DD-PBE0 on HSE06 geometries predicts that palladium on the zirconium site (PdZr) in baddeleyite (zirconium dioxide) (charge -1, spin 1/2, about C1 symmetry, nucleus: Pd with 6 O at 1.97 to 2.25 Å, part of the defect and with the most spin) (remark: transition-metal guests' couplings missed their lab check; the orbital term is left out, and may be large) has a Pd-105 anisotropic hf coupling b (A$_{parallel}$ = a$_{iso}$ + 2b) of -37.3 MHz.